With r2SCAN+rVV10, we obtain for La5SnSb4 (space group I4/m) a volume-specific absorption cross-section σ_abs/V of a small sphere in H₂O (400–700 nm) of 13 μm²/μm³ and a volume-specific absorption cross-section σ_abs/V of a small sphere in H₂O (700–1350 nm) of 8.6 μm²/μm³.
Calculations on La3Ru2Cu4 intermetallic (space group C2/m) with DFT-r2SCAN yield a volume-specific absorption cross-section σ_abs/V of a small sphere in H₂O (400–700 nm) of 13 μm²/μm³ and a volume-specific absorption cross-section σ_abs/V of a small sphere in H₂O (700–1350 nm) of 3.9 μm²/μm³.